According to r2SCAN, an O atom (of a hydroxyl; neighbours Zn at 2.03 Å (which has 4 O), Zn at 2.11 Å (4 O), Zn at 2.12 Å (4 O); H at 0.971 Å; 0.97 Å from the defect) at interstitial H (charge +1; as a hydroxyl; nearest metals Zn at 2.5 Å, Zn at 2.6 Å, Zn at 2.6 Å, In at 2.7 Å and In at 3.2 Å) in low-density amorphous structure of InGaZnO4 at 5.24 grams per cubic centimetre (remark: such values missed their lab check; a learned potential made the glass; includes a lasting rearrangement of the glass) has a NQCC C_Q for ¹⁷O of -5.97 MHz and an EFG asymmetry parameter η of 0.61.